DFT results

| formula | space group | theory | calculated smallest valence-to-conduction band separation at the same k-point [eV] |
|---|---|---|---|
| monoclinic CoLaCsO₄ | P2₁/m, monoclinic | hybrid DFT (HSE06) | 3.07 |